Calculated properties

Within GGA-PBEsol, tetragonal Sc₄MgHfOs₄ (P4/m) is found to have a shear modulus of 68 GPa and a Young's modulus of 176 GPa.
Within r²SCAN, the (310) surface of Y2Au6Cd (Immm) is found to have a work function of 3.88 eV.
Within GGA-PBEsol, NaCd4O4 (I4/m) is found to have a volume of 14.4 Å³ per atom.
tetragonal NiCuGa₄ (P4/mmm) was studied in r²SCAN, where its width of the hyperbolic range of photon energy equals 0.00 eV, its chroma C* equals 16, its lightness L* equals 77, its redness a* equals 9, its yellowness b* equals -13 and its least plasma energy over polarisations equals 7.91 eV.